Zr2PbCGe2 (I-4m2), lattice fixed to that of SnZr2CGe2 | DFT-PBEsol (remark: doubtful) | DOS near EF (about ±0.2 eV): 0.414 states/eV per atom
B2 RuNb | TPSS | DOS near EF (about ±0.2 eV): 1.600 states/eV per atom | Fermi-surface average of vF: 3.326 10⁵ m/s
ordered Ta0.5Nb0.5N (P-3m1), [1-100], [0001] shear strain component = +0.75% | DFT-PBEsol | DOS near EF (about ±0.2 eV): 0.204 states/eV per atom | E(ε) − E(0): 0.407 meV/atom | shear stress σs: 1.665 GPa
W2VNb (P2/m) | DFT-PBE | DOS near EF (about ±0.2 eV): 0.810 states/eV per atom | Fermi-surface average of vF: 4.785 10⁵ m/s | Voigt–Reuss–Hill shear modulus: 76.89 GPa | Young's modulus (Voigt–Reuss–Hill average): 208.1 GPa | VRH Poisson's ratio: 0.353 | longitudinal sound velocity vl (polycrystalline): 5.041 km s⁻¹
lithium osmate (R-3c), (0001) in-plane biaxial strain of -1.5% | RPBE | DOS near EF (about ±0.2 eV): 0.554 states/eV per atom
Ge2Sn (P3m1) | DFT-PBE | DOS near EF (about ±0.2 eV): 0.079 states/eV per atom
ThPt2Si2 (P4/nmm), -3% biaxial strain in the (001) plane | DFT-r2SCAN | DOS near EF (about ±0.2 eV): 0.340 states/eV per atom | E(ε) − E(0): 23.33 meV/atom | avg. in-plane stress (+ = tension): -6.069 GPa
Ta3Nb3Sn2 (R32), on the lattice of Ta3Nb3Ge2 | DFT (LDA) | DOS near EF (about ±0.2 eV): 1.251 states/eV per atom
ordered Sn0.25Si0.75 (R3m), lattice fixed to that of GeSi3 | DFT-PBEsol | DOS near EF (about ±0.2 eV): 0.090 states/eV per atom
GaSbTe3, sheet | DFT-r2SCAN | DOS near EF (about ±0.2 eV): 0.339 states/eV per atom
WNb2 (P-3m1), +1% biaxial strain in the (0001) plane, other dimensions held | DFT-PBE | DOS near EF (about ±0.2 eV): 0.982 states/eV per atom | E(ε) − E(0): 4.864 meV/atom | avg. in-plane stress (+ = tension): 4.206 GPa
LiGa (Fd-3m) | AM05 (remark: doubtful) | DOS near EF (about ±0.2 eV): 0.130 states/eV per atom
VAlC2 (P3m1) | DFT-PBE | DOS near EF (about ±0.2 eV): 0.268 states/eV per atom
CrP (P63/mmc) | rSCAN | DOS near EF (about ±0.2 eV): 0.528 states/eV per atom | Fermi-surface average of vF: 3.896 10⁵ m/s
InBiSb2Te6 (R3m) | rev-vdW-DF2 | DOS near EF (about ±0.2 eV): 0.072 states/eV per atom
Sn2Ga2Ni3 (Cm) | r2SCAN+rVV10 | DOS near EF (about ±0.2 eV): 0.453 states/eV per atom
InPtRuSb (Cm), (001) in-plane biaxial strain of +2.4%, no out-of-plane cell relaxation | DFT-PBE | DOS near EF (about ±0.2 eV): 0.514 states/eV per atom | E(ε) − E(0): 18.82 meV/atom | avg. in-plane stress (+ = tension): 5.945 GPa
Ge, sheet | DFT-PBE (remark: doubtful) | DOS near EF (about ±0.2 eV): 0.186 states/eV per atom
RuBaO2Se (P4/mmm), under 15 GPa pressure | LAK | DOS near EF (about ±0.2 eV): 0.298 states/eV per atom | DOS spin polarization near EF: -51.78 %
Ba3NaN (P63/mmc), [0001], [1-100] shear strain component = +4.5% | DFT-r2SCAN | DOS near EF (about ±0.2 eV): 0.680 states/eV per atom | E(ε) − E(0): 0.320 meV/atom | shear stress σs: 0.058 GPa
NiFe (C2/m) | DFT-PBEsol | DOS near EF (about ±0.2 eV): 0.865 states/eV per atom | Fermi-surface average of vF: 3.000 10⁵ m/s | DOS spin polarization near EF: -56.85 % | largest on-site spin moment: 2.526 μB; vs measured: Fe0.5Ni0.5 (alloy, Fm-3m): ordered moment 2.54 μB (single crystal, for Fe, 300 K, disordered, neutron scattering)
ordered W0.75Mo0.25 (P2/m), ε_[100] = +0.75%, uniaxial | WC | DOS near EF (about ±0.2 eV): 0.496 states/eV per atom
SnSSe (P-6m2) | LDA+SOC | DOS near EF (about ±0.2 eV): 0.415 states/eV per atom
BaZnVO4 (I4mm), at 2.5 GPa | rev-vdW-DF2 | DOS near EF (about ±0.2 eV): 0.381 states/eV per atom
Al3Cu4Ru3 (Pm) | vdW-DF-cx | DOS near EF (about ±0.2 eV): 0.534 states/eV per atom
CsCl-type LaZn | rev-vdW-DF2 | DOS near EF (about ±0.2 eV): 1.049 states/eV per atom | Fermi-surface average of vF: 4.156 10⁵ m/s
WTa (Cmmm), (100) in-plane biaxial strain of -2.4% | DFT-PBE | DOS near EF (about ±0.2 eV): 0.686 states/eV per atom | Fermi-surface average of vF: 6.709 10⁵ m/s | E(ε) − E(0): 22.45 meV/atom | avg. in-plane stress (+ = tension): -9.604 GPa
BiCd2Cl (R-3m) | PBEsol+D3 | DOS near EF (about ±0.2 eV): 0.332 states/eV per atom | Fermi-surface average of vF: 6.833 10⁵ m/s
ScN (Fm-3m), -2% uniaxial strain along [111] | DFT-PBE | DOS near EF (about ±0.2 eV): 0.028 states/eV per atom
manganese disulfide (Pnnm) | DFT (LDA) (remark: not the ground state; doubtful) | DOS near EF (about ±0.2 eV): 0.374 states/eV per atom | DOS spin polarization near EF: 8.64 %
yttrium monochloride, sheet, -1.2% equibiaxial in-plane strain | PBEsol+SOC | DOS near EF (about ±0.2 eV): 1.448 states/eV per atom
AgAu2Co (C2/m) | DFT-PBEsol | DOS near EF (about ±0.2 eV): 1.015 states/eV per atom | Fermi-surface average of vF: 2.765 10⁵ m/s | DOS spin polarization near EF: -70.59 % | largest on-site spin moment: 1.750 μB